Simulation summary

formula; system; theory; remark; integrated s spin density within the atom's PAW sphere [electrons]; p spin population ρp inside the atom's PAW sphere [electrons]; spin-up minus spin-down d occupation in the atom's PAW sphere [electrons]
amorphous InGaZnO4 of low density (5.24 g/cm³); "Ga atom (neighbours O at 1.79, 1.82 and 1.85 Å; H at 1.84 Å; nearest metal Ga at 3.29 Å; 1.83 Å from the defect) at an O vacancy holding one H (charge 0; as H on metal; the missing O was bonded to 2 Ga and 1 Zn; nearest metals Ga at 1.8 Å, Ga at 1.8 Å, In at 3.0 Å, Zn at 3.1 Å and Zn at 4.0 Å)"; HSE06 on r2SCAN geometries; "a learned potential made the glass; this form is never the stable one in HSE06"; -0.001; 0.006; 0.000